{"compound": "amorphous InGaZnO4 of low density (5.24 g/cm³)", "system": "In atom (with a share of the trapped electrons; neighbours O at 2.08, 2.21 and 2.25 Å; nearest metal Zn at 2.66 Å; 2.96 Å from the defect) at interstitial H (charge -1; as a hydroxyl; nearest metals Ga at 2.5 Å, In at 2.6 Å, In at 2.9 Å, Ga at 2.9 Å and In at 3.0 Å)", "method": "HSE06 ΔSCF on r2SCAN geometries", "remark": "not checked against measurements; a learned potential made the glass; metals trap two of the electrons, and in HSE06 such forms are almost never as stable as charge +1; includes a lasting rearrangement of the glass; without the cell's charged background, about 0.2 eV higher per unit of positive charge", "core-level In 3d binding-energy shift (relative to its element's mean in the defect-free film) [eV]": -0.27}